DFT results

solid Al(NMe3)H3, molecular crystal, space group R3m, 1 formula unit per primitive cell, hypothetical packing copied from the Ga analogue | rev-vdW-DF2 (remark: this method missed its lab check on differences between like compounds; the crystal has an imaginary mode; this functional's sublimation energies depend on the pseudopotentials) | static sublimation energy (no vibrations) 71.8 kJ/mol | sublimation enthalpy at 298 K 67.8 kJ/mol | energy to separate the crystal into unrelaxed molecules 75.0 kJ/mol | energy change of a free molecule on relaxing from its shape in the crystal -3.2 kJ/mol
CH$_3$CH$_2$OH* dissociation to CH$_2$CH$_2$OH* + H* on CO/Rh(111) with 9.9 CO species/nm², A = 1.01 nm² | RPBE//rev-vdW-DF2 (remark: any barrier to entering the layer is left out) | energy of the transition state relative to the gas-phase reactant 2.23 eV